{"compound": "V13Mo3", "space_group": "Amm2", "method": "r2SCAN meta-GGA", "density of states within about 0.4 eV of the Fermi energy [states/eV per atom]": 1.324}
{"compound": "TiNbCo5Al", "space_group": "P4/mmm", "method": "r²SCAN+rVV10", "density of states within about 0.4 eV of the Fermi energy [states/eV per atom]": 0.430, "spin polarization around the Fermi energy [%]": -11.76, "largest atomic spin magnetic moment [μB]": 1.234}
{"compound": "Hf2Pt3Ni3", "space_group": "P63/mmc", "system": "neutral Pt vacancy, 48-atom cell", "method": "r²SCAN-L", "density of states within about 0.4 eV of the Fermi energy [states/eV per atom]": 0.237}
{"compound": "Sc4Sn3", "space_group": "I-43d", "method": "DFT-LDA", "remark": "doubtful: the average over energy may be far from the value at the Fermi level itself, and can even change the other way", "density of states within about 0.4 eV of the Fermi energy [states/eV per atom]": 0.694}
{"compound": "Ta2Nb5Pd", "space_group": "I4/mmm", "system": "neutral Ta_Pd, 32 atoms/cell", "method": "r2SCAN meta-GGA", "density of states within about 0.4 eV of the Fermi energy [states/eV per atom]": 1.038}
{"compound": "FeZn13", "space_group": "C2/m", "system": "Ga substituting for Zn (site 1 of 5), 3.85% Ga", "method": "HSE06 hybrid DFT", "density of states within about 0.4 eV of the Fermi energy [states/eV per atom]": 0.216}
{"compound": "MoRh2Co", "space_group": "I4/mmm", "system": "neutral Mo vacancy, 32-atom cell", "method": "DFT (PBEsol)", "density of states within about 0.4 eV of the Fermi energy [states/eV per atom]": 1.095, "spin polarization around the Fermi energy [%]": -12.75, "M_tot per cell [μB]": 11.45, "largest atomic spin magnetic moment [μB]": 1.363}
{"compound": "Sc2HfZr4Ti", "space_group": "P4/mmm", "method": "DFT (PBEsol)", "density of states within about 0.4 eV of the Fermi energy [states/eV per atom]": 1.431}
{"compound": "cubic ZrC", "method": "HSE06 hybrid DFT", "density of states within about 0.4 eV of the Fermi energy [states/eV per atom]": 0.115}
{"compound": "B2 YAl", "method": "r2SCAN meta-GGA", "density of states within about 0.4 eV of the Fermi energy [states/eV per atom]": 0.366}
{"compound": "Ti2GaN", "space_group": "P63/mmc", "system": "Ni substituting for Ga, 1 in 8", "method": "r2SCAN meta-GGA", "density of states within about 0.4 eV of the Fermi energy [states/eV per atom]": 0.427}
{"compound": "Ti5TaAl6", "space_group": "Cmmm", "system": "neutral Al_Ti (next to 8 Al, 1 Ta and 3 Ti), 36 atoms/cell", "method": "v2-sregTM", "density of states within about 0.4 eV of the Fermi energy [states/eV per atom]": 0.723}
{"compound": "YAu2Al4Si", "space_group": "P4/nmm", "system": "Cu_Au (5-fold site), on 1 of 8 sublattice sites", "method": "HSE12", "density of states within about 0.4 eV of the Fermi energy [states/eV per atom]": 0.169}
{"compound": "BaPt2Ga2", "space_group": "I4/mmm", "system": "neutral Ba_i, 25 atoms/cell", "method": "rev-vdW-DF2", "density of states within about 0.4 eV of the Fermi energy [states/eV per atom]": 0.443}
{"compound": "C15 TiCo2", "system": "Nb_Ti, on 1 of 8 sublattice sites", "method": "DFT-LDA", "density of states within about 0.4 eV of the Fermi energy [states/eV per atom]": 1.424}
{"compound": "FeCo3", "space_group": "P4/nmm", "system": "neutral V_Co (next to 9 Co and 5 Fe), 32 atoms/cell", "method": "DFT (PBEsol)", "density of states within about 0.4 eV of the Fermi energy [states/eV per atom]": 1.047, "spin polarization around the Fermi energy [%]": -64.19, "M_tot per cell [μB]": 60.42, "largest atomic spin magnetic moment [μB]": 2.711}
{"compound": "La2Au3Zn4Ga", "space_group": "P-4m2", "system": "neutral Au-on-La antisite, 30-atom cell", "method": "DFT (PBEsol)", "density of states within about 0.4 eV of the Fermi energy [states/eV per atom]": 0.526}
{"compound": "Sr3MnN3", "space_group": "P63/m", "system": "S substituting for N, 1 in 12", "method": "DFT (PBEsol)", "density of states within about 0.4 eV of the Fermi energy [states/eV per atom]": 0.500, "spin polarization around the Fermi energy [%]": 43.20, "M_tot per cell [μB]": 5.129, "largest atomic spin magnetic moment [μB]": 1.243}
{"compound": "HfTa", "space_group": "Pm-3m", "method": "optB88-vdW", "density of states within about 0.4 eV of the Fermi energy [states/eV per atom]": 1.696}
{"compound": "V2MoFe", "space_group": "P4/mmm", "system": "Cu_Fe, on 1 of 8 sublattice sites", "method": "HSEsol", "density of states within about 0.4 eV of the Fermi energy [states/eV per atom]": 0.322}
{"compound": "USiSe", "space_group": "I4/mmm", "system": "Bi_Se, 25% Bi doping", "method": "LDA (VWN)", "density of states within about 0.4 eV of the Fermi energy [states/eV per atom]": 1.853, "spin polarization around the Fermi energy [%]": 54.24, "M_tot per cell [μB]": 5.243, "largest atomic spin magnetic moment [μB]": 1.465}
{"compound": "WTiMo2S8", "space_group": "Pmm2", "system": "neutral Mo_i, 24 atoms/cell", "method": "GFN1-xTB (tight binding)", "remark": "doubtful: the cells may differ in a second way, such as a distortion that only some of them made, so their differences needn't come from the stated change", "density of states within about 0.4 eV of the Fermi energy [states/eV per atom]": 0.566}
{"compound": "TaNbRu6", "space_group": "I4/mmm", "method": "MS0", "density of states within about 0.4 eV of the Fermi energy [states/eV per atom]": 1.061}
{"compound": "NbPtSi", "space_group": "Pnma", "system": "Ag_Pt, on 1 of 8 sublattice sites", "method": "TM", "density of states within about 0.4 eV of the Fermi energy [states/eV per atom]": 0.534}